Computed values

compound; space group; theory; result
Y2PtGa; P21/m; r2SCAN meta-GGA; E_form -1.0 eV per atom
(010) ordered Mg0.5Cd0.5Se0.5S0.5 surface; Pca21; r2SCAN meta-GGA; ionization potential (IP) 6.5 eV
Rh2Pt5; C2/m; r2SCAN meta-GGA; magnetization M 0.6 μB per atom
CdSiSb2; I-42d; HSE06+D3; E_form 0.1 eV per atom